Computed values

Compound	Symmetry	System	Method	V/N [Å³ per atom]
SrCaN₄	#5	+2% uniaxial strain along [010]	HSE03	14.3
SrBi₂ZrO₆	#146	-	r2SCAN+D3(BJ)-ATM	15.6